Simulation summary

RPBE//rev-vdW-DF2 predicts that the reaction N2O* → N2* + O* on Ru(0001) precovered with 1.3 cod per nm² (1.59 nm² cell, cod: 1,5-cyclooctadiene) has a forward barrier Ea,fwd, referenced to the adsorbed reactant of 0.05 eV, an ETS − E(separately adsorbed products) of 3.04 eV and an apparent activation barrier, referenced to the gas-phase reactant of -0.13 eV.
RPBE//rev-vdW-DF2 gives the reaction Ir(EtCp)(cod)* → Ir(cyclo[CCH2CH2CHCHCH2CH2CH])(EtCp)* + H* on Ir(100) (cod: 1,5-cyclooctadiene) (remark: the reactant is unbound in this method, so this means little) a forward barrier Ea,fwd, referenced to the adsorbed reactant of 0.93 eV.
r2SCAN+rVV10//rev-vdW-DF2 predicts that *CH3CH2I → *CH3CHI + *H on CH2CHCHCH2*-precovered Mo(110), 1.8 CH2CHCHCH2* nm⁻² (supercell area of 1.12 nm²) (remark: the same calculation in rev-vdW-DF2 missed its lab check on clean surfaces' barriers; the layer has a lower arrangement that the search missed; only an estimate, as no saddle converged; a reactant or product has no intact minimum; further bonds break past the saddle) has a forward barrier Ea,fwd, referenced to the adsorbed reactant of 0.19 eV.